Calculated properties

When C8H12N2O3 (space group P-1) is calculated with r²SCAN+rVV10, the mean electron mass is 8.30 electron masses.